First-principles data

When a Zn interstitial defect in zincblende gallium arsenide (defect charge +1, spin magnetic moment 1 μ<sub>B</sub>) is calculated with DFT-HSE06 (remark: from a small supercell, whose images affect the defect strongly), the separation between the zinc atom and each of its 4 nearest arsenic atoms is 2.53 Å, the harmonic zinc–arsenic stretch constant for the 4 closest arsenic atoms is 3.3 eV/Å², the separation between the zinc atom and each of its 6 nearest gallium atoms is 2.91 Å and the harmonic zinc–gallium stretch constant for the 6 closest gallium atoms is 1.6 eV/Å².